According to PBE0-D3(BJ) on r2SCAN+rVV10 geometries, the reaction Zr-O + H2S → Zr-SH + H-O of one molecule with one Zr-O bond in non-crystalline ZrO<sub>2</sub> (a single typical 2.18 Å bond between the attacked Zr (bound to 7 O) and the leaving O (bound to 3 Zr, angles to the bond 102° and 103°)) (remark: a learned potential made the glass; the attacked bond doesn't fully break) has a calculated supercell band gap at Γ in the product state of 5.52 eV.